Computed values

CuS (F-43m) | PBEsol | mean density of states in a window of roughly ±0.2 eV centred on E_F: 0.787 states/eV per atom | average electron speed at the Fermi level: 5.093 10⁵ m/s | Hill shear modulus: 15.48 GPa | aggregate Young's modulus Y (VRH): 44.09 GPa | C11: 107.7 GPa | C12: 91.60 GPa
trigonal In2GaAs2Sb (P-3m1), -2.4% biaxial strain in the (0001) plane, other dimensions held | optB88-vdW | mean density of states in a window of roughly ±0.2 eV centred on E_F: 0.468 states/eV per atom
orthorhombic ZrPtSi2 (Pmn2_1) | LDA | mean density of states in a window of roughly ±0.2 eV centred on E_F: 0.280 states/eV per atom
orthorhombic V2SnPbH2 (Pmm2) | PW91 | mean density of states in a window of roughly ±0.2 eV centred on E_F: 0.807 states/eV per atom | spin polarisation in the vicinity of the Fermi level: 32.87 % | largest atomic spin magnetic moment: 1.182 μ_B
hexagonal Ag4CuAl5 (P-6m2) | PBEsol | mean density of states in a window of roughly ±0.2 eV centred on E_F: 0.258 states/eV per atom
rhombohedral AuBiTe2 (R3m) | PBE | mean density of states in a window of roughly ±0.2 eV centred on E_F: 0.575 states/eV per atom | average electron speed at the Fermi level: 6.597 10⁵ m/s
cubic elemental iron (Fm-3m) | PBEsol (remark: doubtful) | mean density of states in a window of roughly ±0.2 eV centred on E_F: 1.630 states/eV per atom | average electron speed at the Fermi level: 3.721 10⁵ m/s | Hill shear modulus: 188.6 GPa | aggregate Young's modulus Y (VRH): 472.1 GPa | C11: 470.2 GPa | C12: 240.7 GPa [experiment: Fe (Im-3m): Young's modulus 210 GPa (welded); Fe (α, Im-3m): shear modulus 82 GPa (293 K)]
trigonal MgGe2SnTe5 (P3m1), -1% uniaxial strain along [0001] | rev-vdW-DF2 | mean density of states in a window of roughly ±0.2 eV centred on E_F: 0.597 states/eV per atom | energy difference ΔE with respect to the unstrained lattice: 0.244 meV/atom | applied uniaxial stress (σ > 0 for tension): -0.352 GPa
orthorhombic HfZrTi2Si4 (Pmmm) | PBEsol | mean density of states in a window of roughly ±0.2 eV centred on E_F: 0.549 states/eV per atom
rhombohedral AlVO3 (R3c) | LDA | mean density of states in a window of roughly ±0.2 eV centred on E_F: 0.693 states/eV per atom | spin polarisation in the vicinity of the Fermi level: 100 %
HfZr3C4 (Pm-3m), +1% uniaxial strain along [111] | PBEsol | mean density of states in a window of roughly ±0.2 eV centred on E_F: 0.133 states/eV per atom | energy difference ΔE with respect to the unstrained lattice: 1.406 meV/atom | applied uniaxial stress (σ > 0 for tension): 3.951 GPa
trigonal In2NAs (P3m1) | LDA | mean density of states in a window of roughly ±0.2 eV centred on E_F: 0.192 states/eV per atom | average electron speed at the Fermi level: 3.647 10⁵ m/s
orthorhombic ordered Ta0.5Nb0.5N (Imm2), -3% biaxial strain in the (100) plane | PW91 | mean density of states in a window of roughly ±0.2 eV centred on E_F: 0.073 states/eV per atom | energy difference ΔE with respect to the unstrained lattice: 47.52 meV/atom | average of the two in-plane principal stresses (tension taken as positive): -23.85 GPa
RuIrCo2 (C2/m), +1.6% uniaxial strain along [010], other dimensions held | LDA | mean density of states in a window of roughly ±0.2 eV centred on E_F: 1.499 states/eV per atom | average electron speed at the Fermi level: 3.225 10⁵ m/s | spin polarisation in the vicinity of the Fermi level: -8.85 % | largest atomic spin magnetic moment: 1.317 μ_B
C15 Laves phase TaV2 | r2SCAN+SOC | mean density of states in a window of roughly ±0.2 eV centred on E_F: 1.203 states/eV per atom
orthorhombic AgNS2 (Imm2) | PBE+D3(BJ) (remark: doubtful) | mean density of states in a window of roughly ±0.2 eV centred on E_F: 0.434 states/eV per atom
ordered NbSe1.5S0.5, nanosheet, +0.75% biaxial strain in its plane | PBEsol | mean density of states in a window of roughly ±0.2 eV centred on E_F: 0.800 states/eV per atom | energy difference ΔE with respect to the unstrained lattice: 1.181 meV/atom | average in-plane stress (tensile positive): 0.972 N/m
rhombohedral Pt2In3Sn (R3m) | PBE | mean density of states in a window of roughly ±0.2 eV centred on E_F: 0.407 states/eV per atom
CuVOSe (Pmm2) | TPSS | mean density of states in a window of roughly ±0.2 eV centred on E_F: 0.525 states/eV per atom | average electron speed at the Fermi level: 2.928 10⁵ m/s | spin polarisation in the vicinity of the Fermi level: 65.43 % | largest atomic spin magnetic moment: 1.743 μ_B
rhombohedral Sn2PbSi (R3m), on the lattice of Sn2GeSi | TPSS | mean density of states in a window of roughly ±0.2 eV centred on E_F: 0.142 states/eV per atom
rhombohedral Re3FeSi4 (R3) | rSCAN | mean density of states in a window of roughly ±0.2 eV centred on E_F: 0.499 states/eV per atom
cubic vanadium mononitride (Fm-3m), on the lattice of NbN | WC | mean density of states in a window of roughly ±0.2 eV centred on E_F: 1.282 states/eV per atom | average electron speed at the Fermi level: 2.864 10⁵ m/s | spin polarisation in the vicinity of the Fermi level: 49.99 % | largest atomic spin magnetic moment: 0.774 μ_B
monoclinic PtRu3SiGe3 (Pm) | PBE | mean density of states in a window of roughly ±0.2 eV centred on E_F: 0.483 states/eV per atom
diamond-cubic Ge (Fd-3m) | PBEsol | mean density of states in a window of roughly ±0.2 eV centred on E_F: 0.018 states/eV per atom | Hill shear modulus: 48.00 GPa | aggregate Young's modulus Y (VRH): 116.4 GPa | C11: 114.5 GPa | C12: 43.81 GPa | C44: 58.91 GPa [experiment: shear modulus 54.5 GPa (isotropic aggregate from single-crystal elastic data), Young's modulus 130 GPa, C11 128.35 GPa (single crystal, 298 K), C12 48 GPa (cubic, single crystal, 298 K), C44 67.3 GPa (diamond structure, elastic wave velocity)]